According to r2SCAN on r2SCAN+rVV10 geometries, a free-standing (001) film of 6 cation layers cut from polar orthorhombic (Pca21) HfO2 (polar axis c, 1×2 cell, with 2 × (OH⁻ added on the positive face and H⁺ added on the negative face), doped with 1 Ce for Hf per 52 Å² cell, dopants in the middle layers) (remark: not checked against measurements; includes a lasting rearrangement of the host) has a solution energy (taking up fluorite CeO2 and giving off monoclinic HfO2) of 0.498 eV per Ce.